First-principles data

ordered Cd<sub>0.25</sub>Zn<sub>0.75</sub>Se (P-43m, cubic), zinc-site aluminum by DD-RSH-CAM => (0/+1) CTL above the VBM 2.68 eV, (0/+1) CTL below the CBM 0.02 eV
RhS<sub>2</sub>O<sub>6</sub>F<sub>2</sub> (P-1, triclinic) by r2SCAN+rVV10 => monolayer thickness excluding van der Waals radii 6.38 angstrom, interlayer spacing in the crystal 6.90 angstrom, distance of closest approach between atoms of different layers 2.84 angstrom
MnIBr<sub>4</sub> (C2/c, monoclinic) by r2SCAN+U+rVV10 => Mn spin moment magnitude (with SOC) 4.33 μ_B, I spin moment magnitude (with SOC) 0.15 μ_B, net μ<sub>spin</sub> (SOC) 4.11 μB per formula unit
InNb<sub>0.75</sub>Ta<sub>0.25</sub>O<sub>4</sub> (P2/c, monoclinic), substitutionally disordered alloy by r²SCAN => alloy formation energy relative to the end members -0.1 meV/atom, ΔH<sub>mix</sub>/[x(1 − x)] -0.003 eV per shared site, theoretical density 6.72 g cm⁻³, (V − V<sub>Vegard</sub>)/V<sub>Vegard</sub> 0.0 %
fluorite-type SrF<sub>2</sub>, fluorine Frenkel pair by HSE06 => formation energy at infinite separation (fully ionized defects) 2.30 eV
4H-SiC, complex formed by carbon-site phosphorus and interstitial carbon by HSE06 => (+1/+2) CTL above the VBM 1.17 eV, (+1/+2) CTL below the CBM 1.97 eV
wurtzite AlN, complex formed by aluminum-site zirconium and a nitrogen-site vacancy by HSE06 (remark: Zr_Al–v_N(+4) may not be converged; at or just beyond a band edge in HSE06) => (+3/+4) CTL above the VBM -0.08 eV, (+3/+4) CTL below the CBM 5.68 eV
LaInTeO6 (P312), (0001) surface, ending in half a plane of La over 3 O, from the bulk band edges by r²SCAN => ionization energy 5.4 eV
Pb<sub>3</sub>SnTe<sub>4</sub> (P4/mmm, tetragonal), (001) slab, top layer PbTe, then PbTe and PbTe, from the bulk band edges by r2SCAN+rVV10 => ionization energy 4.2 eV
Sr<sub>2</sub>SnS<sub>4</sub> (Ama2, orthorhombic), small hole polaron by r2SCAN+rVV10 => self-trapping energy E<sub>ST</sub> 0.26 eV, level energy relative to the VBM (E − E<sub>VBM</sub>) 0.94 eV, energy cost of the lattice distortion 0.68 eV
Fe<sub>2</sub>Al (P-3m1, trigonal), (10-10) slab, top layer Al, then Fe by r²SCAN => E<sub>vac</sub> − E<sub>F</sub> 4.4 eV
Ca(H2SO4)2(HSO4)2 (P-1) by r2SCAN+rVV10 => volume per atom 12 Å^3/atom
Nb2Pd3Se8 (Pbam), Br on Se's site, site 4h at 0.07 0.38 0.5 by r2SCAN with HSE06 band edges (remark: further charges may be stable) => zero-phonon line for hole capture in charge state 0 0.80 eV, Franck–Condon shift for hole capture at charge 0 0.06 eV, peak photon energy emitted if hole capture by the 0 charge state is radiative 0.74 eV, PL FWHM (300 K, hole capture, initial charge 0) 0.13 eV
BaTe (P6<sub>3</sub>/mmc, hexagonal), barium-site sodium by r2SCAN+rVV10 with HSE06 band edges (remark: further charges may be stable) => emission FWHM at room temperature for electron capture in charge state 0 0.32 eV
CuScOSe (P4/nmm), (001) surface, ending in half a plane of Cu over Se by r²SCAN => depth of empty surface states below the conduction band minimum 0.79 eV, directionally averaged tensile surface stress -3.3 N/m
Sm<sub>2</sub>CoScO<sub>6</sub> (P2<sub>1</sub>/c, monoclinic), scandium-site magnesium by r2SCAN with HSE06 band edges (remark: further charges may be stable; 4f levels left out) => (-1/0) CTL above the VBM 0.65 eV, (-1/0) CTL below the CBM 3.65 eV
MnRhAs (P-62m, hexagonal), (0001) slab, top layer Rh<sub>3</sub>As<sub>2</sub>, then Mn<sub>3</sub>As and, on the other side, top layer Mn<sub>3</sub>As, then Rh<sub>3</sub>As<sub>2</sub> by r²SCAN => mean surface energy γ 1.32 J/m², average isotropic surface stress (positive = tensile) 1.1 N/m
HfCuGe (Pnma, orthorhombic), (100) slab, top layer Hf, then Cu by r²SCAN => perpendicular relaxation of the outermost hafnium atoms away from the slab's central plane -0.32 angstrom
Na<sub>2</sub>TeI<sub>6</sub> (R-3, rhombohedral) by r2SCAN+rVV10 => volume per atom 38 Å^3/atom
Ca2MgWO6 (P21/c), Li on Mg's site by HSE06 => (-1/+3) CTL above the VBM 1.26 eV, (-1/+3) CTL below the CBM 3.59 eV
Nb<sub>2</sub>IrS<sub>6</sub> (C2/m, monoclinic) by r2SCAN+rVV10 => exfoliation energy normalised by in-plane area 23.9 meV/Å², per-atom exfoliation energy 77 meV/atom, monolayer density of states at the Fermi level 0.27 per eV per atom, Φ<sub>monolayer</sub> 6.04 eV, monolayer thickness excluding van der Waals radii 3.66 angstrom
La<sub>2</sub>Se<sub>2</sub>S (Cmc2<sub>1</sub>, orthorhombic), (010) slab, top layer Se, then La, from the bulk band edges by HSE06 => ionization energy 6.1 eV
CuGa<sub>2</sub>AsTe<sub>2</sub> (I-4m2, tetragonal), (001) slab, top layer half a plane of Cu, then Te by r2SCAN+rVV10 => surface energy γ 0.5 J/m²
Ge<sub>3</sub>TeSe<sub>2</sub> (P3m1, trigonal), germanium-site gallium, site 1c at 2/3 1/3 0.68 by HSE06 => (-1/0) CTL above the VBM 0.00 eV, (-1/0) CTL below the CBM 0.69 eV